DFT results

| Crystal | Symmetry | Case | Theory | Remark | E$_{vac}$ − E$_{CBM}$ [eV] |
|---|---|---|---|---|---|
| In2SnMoO8 | Cmmm | (010) surface, 10.4 Å film | HSE06 | - | 5.66 |
| ISbZn | Cmcm, #63 | sheet, 1 monolayer | r2SCAN+D3(BJ) | - | 3.93 |
| Ag$_{2}$GeHgS$_{3}$Se | Cm, #8 | (010) surface plane, 4.0 Å slab | HISS+SOC | - | 3.63 |
| SrTiF6 | Fm-3m | (110) surface, 9.1 Å film | r²SCAN | - | 4.75 |
| AlCuSeTe | Cc, #9 | (010) surface plane, 16.3 Å slab | r2SCAN+rVV10 | - | 3.79 |
| β-HNSr | - | (010) surface plane, 5.8 Å slab | HSE06 | - | 1.61 |
| Pb3CdSnTe5 | Cm | (010) surface, 9.0 Å film | r²SCAN | - | 3.81 |
| RaCd2P2 | P-3m1 | (11-20) surface, 11.0 Å film | PBEsol | - | 3.35 |
| PbO | P63mc | sheet, 4 layers | TASK | doubtful | 1.14 |
| Cl$_{2}$HgO$_{2}$Pb$_{2}$ | C2/m, #12 | (110) surface plane, 7.3 Å slab | PBEsol | - | 3.88 |
| Po$_{2}$Rb$_{3}$Se$_{2}$Ta | Fmm2, #42 | (110) surface plane, 17.0 Å slab | SCAN+rVV10 | - | 3.17 |
| MgF2 | - | (110) film, about 10 Å thick, with H for the outermost F | LDA | - | 2.53 |
| PbCd4Te5 | Imm2 | (100) surface, 9.2 Å film | HSE06 | - | 3.40 |
| lanthanum diselenide | P2$_{1}$/c, #14 | (001) surface plane, 16.8 Å slab | r²SCAN | - | 3.61 |
| BeTe$_{3}$Zn$_{2}$ | - | (100) film, film thickness ~8 Å, {110}-oriented with respect to the parent cubic axes, Se in place of the outermost Te | LDA | - | 4.04 |
| AgGaSTe | Cc | (010) surface, 12.7 Å film | r²SCAN | - | 3.95 |
| AgLuTe$_{2}$ | P$\bar{4}$2$_{1}$m, #113 | (100) surface plane, 10.3 Å slab | r²SCAN | - | 4.57 |
| AuAsO4 | I-4 | (100) surface, 12.1 Å film | TASK | - | 5.96 |
| Sr3Cu2O5 | Immm | (010) surface, 3.9 Å film | r²SCAN | - | 3.48 |
| Hg3S2Se | Cmc21 | (010) surface, 7.3 Å film | PBEsol | - | 4.81 |
| Cl$_{6}$MnRh | C2, #5 | sheet, layer count 2 | r2SCAN+rVV10 | - | 6.50 |
| C$_{2}$HfSi | Pmc2$_{1}$, #26 | (010) surface plane, 18.6 Å slab | HSE06 | - | 2.99 |
| cesium auride oxide | P6$_{3}$/mmc, #194 | (10$\bar{1}$0) surface plane, 20.1 Å slab | r²SCAN | - | 1.24 |
| MgSSe$_{2}$Zn$_{2}$ | P3m1, #156 | (11$\bar{2}$0) surface plane, 6.0 Å slab | PBEsol | - | 3.55 |